{"compound": "reaction N2H4* → 2 NH2* on Ru(0001) precovered with 1.9 (EtCp) per nm²", "system": "simulation cell of 1.59 nm² in the surface plane", "method": "rev-vdW-DF2", "remark": "this method missed its lab check on clean surfaces' barriers", "activation barrier from the adsorbed reactant [eV]": 0.26, "reverse activation barrier from the separately adsorbed products [eV]": 2.09}
{"compound": "Mo(CO)_ads → Mo_ads + CO_ads on molybdenum (110)", "method": "optB88-vdW//rev-vdW-DF2", "remark": "the same calculation in rev-vdW-DF2 missed its lab check; the top lies below the separated reactants or products", "activation barrier from the adsorbed reactant [eV]": 0.11}